DFT results

Experimentally, Ni2O7P2 (β, C2/m) has a density of 4.1698 g/cm³ (single crystal, 853 K, X-ray density, high-temperature Weissenberg X-ray). Calculations on Ni2O7P2 (Fdd2) with r²SCAN+U yield a density of 4.11 g/cm³ and an energy above competing phases of 26 meV/atom.